Simulation summary

r²SCAN predicts that orthorhombic InAl<sub>2</sub>F<sub>7</sub> (space group Pmc2<sub>1</sub>, No. 26) has a ρ of 4.01 g/cc, a formation energy ΔE<sub>cp</sub> relative to the most competing phases of 11 meV per atom and a cohesive energy of the solid of 5.02 eV atom⁻¹.
GGA-PBEsol predicts that tetragonal ScZrN<sub>2</sub> (space group P4/mmm, No. 123) has a ρ of 5.94 g/cc, a formation energy ΔE<sub>cp</sub> relative to the most competing phases of 23 meV per atom and a total DOS at the Fermi energy of 0.21 per eV per atom.
r²SCAN gives orthorhombic BaDy<sub>2</sub>O<sub>4</sub> (space group Pnma, No. 62) a ρ of 8.03 g/cc and a formation energy ΔE<sub>cp</sub> relative to the most competing phases of -26 meV per atom.
GGA-PBEsol gives hexagonal RaThHg<sub>2</sub>Pb<sub>2</sub> (space group P-6m2, No. 187) a ρ of 11.06 g/cc and a total DOS at the Fermi energy of 0.15 per eV per atom.
r²SCAN predicts that Be2TeSe (space group I-42d) has a ρ of 4.70 g/cc, a formation energy ΔE<sub>cp</sub> relative to the most competing phases of 28 meV per atom and a cohesive energy of the solid of 3.77 eV atom⁻¹.
r2SCAN+rVV10 predicts that tetragonal Ba<sub>10</sub>O<sub>9</sub> (space group P4/mmm, No. 123) has a ρ of 5.96 g/cc, a formation energy ΔE<sub>cp</sub> relative to the most competing phases of 26 meV per atom, a cohesive energy of the solid of 5.18 eV atom⁻¹ and a total DOS at the Fermi energy of 0.21 per eV per atom.
r²SCAN predicts that tetragonal KDyF<sub>4</sub> (space group P4/mmm, No. 123) has a ρ of 5.10 g/cc and a formation energy ΔE<sub>cp</sub> relative to the most competing phases of 29 meV per atom.
r2SCAN+rVV10 gives rhombohedral Bi2Se3 (space group R-3m) a ρ of 7.48 g/cc and a cohesive energy of the solid of 3.08 eV atom⁻¹. As measured, it has a density of 7.51 g/cm³ (298 K) and a cohesive energy of 2.62 eV per atom (heats of formation).